Simulation summary

Crystal; Space group; Functional; Result
ordered Cs0.5Rb0.5Cl; P4/mmm, No. 123; PBEsol; CBM effective mass 0.38 m0
ordered In0.5Ga0.5P0.5Sb0.5; Pmm2, No. 25; PBE; lowest q = 0 optical phonon frequency ν_opt (minus sign if imaginary) 54.93 cm-1